HSE06 ΔSCF on r2SCAN+rVV10 geometries gives a surface Al atom (bonded to F and 4 O, and to C of the adsorbate; 1.8 Å below the adsorbate-free surface's top heavy atom) beside intact adsorbed CF2 on amorphous Al2O3 surface at a coverage of 7.2 F atoms per nm² (adsorbed at an areal density of 0.90/nm²) (remark: its lab check passed, but had no case like this; one small patch, and a learned potential made the glass; the surface is metastable, as it has a lower form; at best metastable, as a reacted form is lower) an Al 2p3/2 chemical shift referenced to the substrate's own Al 2p3/2 line of 0.60 eV.
r2SCAN ΔSCF on r2SCAN+rVV10 geometries gives an Al atom (in AlCl2; bonded to 2 Cl, and to 2 O of the surface) of the adsorbed product of the step O-H* + AlCl3 → O-AlCl2* + HCl on Ge(100)-(2×1), with one OH and one H on each dimer, and every OH on the same side of the row (coverage 0.78 per nm²) (remark: not checked against measurements; the product may have lower forms) an Al 2p3/2 binding energy shift relative to Al bonded to 3 Cl in gas-phase AlCl3 of -3.59 eV, an initial-state component of the Al 2p3/2 binding energy shift with respect to Al coordinated by 3 Cl atoms in gaseous AlCl3 of -2.04 eV and a screening contribution to the Al 2p3/2 binding energy shift with respect to Al bound to 3 Cl atoms in gaseous AlCl3 of -1.55 eV.